Computed values

| crystal | case | theory | remark | core-level In 3d binding-energy shift (relative to its element's mean in the defect-free film) [eV] |
|---|---|---|---|---|
| amorphous InGaZnO_x (In/Ga/Zn molar ratio 3/2/1) | In atom (with a share of the trapped electrons; neighbours O at 2.15, 2.22, 2.26, 2.27 and 2.30 Å; nearest metal In at 2.81 Å; 2.7 Å from the defect) at interstitial H (charge -1; as a hydroxyl; nearest metals Zn at 2.3 Å, Ga at 2.5 Å, In at 2.7 Å, In at 2.7 Å and In at 2.7 Å) | HSE06 ΔSCF on r2SCAN geometries | not checked against measurements; a learned potential made the glass; it may ionize in a larger cell; metals trap two of the electrons, and in HSE06 such forms are almost never as stable as charge +1; includes a lasting rearrangement of the glass; without the cell's charged background, about 0.2 eV higher per unit of positive charge | -0.62 |